[r2SCAN+rVV10] LiVIr₂ (100) surface in Fm3̄m: work function = 3.54 eV
[r2SCAN+D4] LiGeSeS in P1̄: net moment = 0.00 μB per atom
[r2SCAN+rVV10] RhB in P63/mmc: bulk modulus = 301 GPa
[DFT (r2SCAN)] CaGeO₃ perovskite (120) surface in Pnma: surface energy = 1.15 J/m²
[DFT (r2SCAN)] K₃PtO₄ in C2/m: largest atomic moment = 0.86 μB, magnetisation = 0.00 T, lead of parallel spins over the best other order = -8 meV per magnetic atom
[DFT (r2SCAN)] Cs2Mg3O4 in Ibam, (001) surface: semilocal ionisation energy = 2.14 eV, semilocal electron affinity = -1.84 eV
[G0W0 with spin-orbit coupling] BaBi₂Se₄ in R3̄m: calculated band gap = 0.64 eV
[DFT (r2SCAN)] Sm₂Ge₂O₇ in Pnma: energy of formation = -2.78 eV per atom